{"formula": "TaMoVCrC2", "sg": "No. 99", "case": "+2% axial strain along [110] at fixed cross-section", "xc": "PBEsol", "N(E) within ~0.2 eV of E_F [states/eV per atom]": 0.530, "energy relative to the unstrained structure [meV atom⁻¹]": 8.408, "uniaxial tensile stress (negative in compression) [GPa]": 11.73}